Simulation summary

Q: What does DFT-HSE06 give for HfIr$_2$Ga (space group I4/mmm, No. 139) ((001) plane strained biaxially by -1.6%) (remark: without LO-TO splitting)?
A: The highest zone-center phonon is 212 cm-1.

Q: What does DFT-r2SCAN give for the cesium iridium sulfide CsIrS2 (space group R3m) (remark: without LO-TO splitting)?
A: The highest zone-center phonon is 342 cm-1.

Q: What does r2SCAN+D4 give for InGa$_4$As$_5$ (space group I$\bar{4}$m2, No. 119) (remark: without LO-TO splitting)?
A: The highest zone-center phonon is 277 cm-1.

Task: estimate the DFT-r2SCAN result for K$_3$InBr$_4$ (space group I4/mmm, No. 139) ((001) in-plane biaxial strain of +3.6%, no out-of-plane cell relaxation) (remark: without LO-TO splitting).
Answer: highest zone-center phonon 121 cm-1

Q: What does EAM (force field) give for TaCuAl (space group Imma, No. 74) (remark: doubtful: it relaxed to a cell whose proportions differ from the given one's by over 8%; without LO-TO splitting)?
A: The highest zone-center phonon is 445 cm-1.

Q: What does r2SCAN+D3(BJ) give for SiSe$_2$F$_5$ (space group C2/m, No. 12) (sheared by +2.25% between the [100] and [010] axes) (remark: without LO-TO splitting)?
A: The highest zone-center phonon is 829 cm-1.

Task: estimate the SevenNet-0 (machine-learned potential) result for Cu$_2$CdPbSTe$_3$ (space group Cm, No. 8) (remark: without LO-TO splitting).
Answer: highest zone-center phonon 282 cm-1

Task: estimate the SevenNet-0 (machine-learned potential) result for Cd$_5$SeTe$_4$ (space group R$\bar{3}$m, No. 166) (remark: without LO-TO splitting).
Answer: highest zone-center phonon 131 cm-1